DFT results

Compound	Symmetry	System	Theory	Result
AlIn₃As₃N	R3m	-	PET-MAD-S 1.6 (machine-learned potential)	atomic volume 23.4 Å³/atom
Al₂Hg₂Sr	I4/mmm	-	HSE12s	frequency of the lowest Γ-point optical mode (negative values denote imaginary frequencies) 52.32 cm^-1
Al₄InSbAs₄	Imm2	at 6 gigapascals	r2SCAN	frequency of the lowest Γ-point optical mode (negative values denote imaginary frequencies) 38.80 cm^-1
TaCaP₂	R3̄m	-	PBEsol	frequency of the lowest Γ-point optical mode (negative values denote imaginary frequencies) 141.7 cm^-1
BeCd2Se3	P3m1	-	PET-OMat-S+D3(BJ) (machine-learned potential)	atomic volume 24.4 Å³/atom
Al₃Ni₂Mo	P4/mmm	-	PBEsol	product of resistivity and electron mean free path in the ab plane 12.43 10⁻¹⁶ Ω m²; ρ0λ along c 14.74 10⁻¹⁶ Ω m²; polycrystalline Poisson's ratio ν (Hill average) 0.318; isotropic aggregate VP 6.615 km s⁻¹; vt (polycrystal) 3.420 km s⁻¹; Debye temperature derived from elastic moduli 487.4 K
Ba₄AsBr₂Cl₃	Imm2	-	DD-r²SCANH	calculated bandgap energy 3.34 eV
Ru₂AlTi	C2/m	-	HISS	atomic volume 13.5 Å³/atom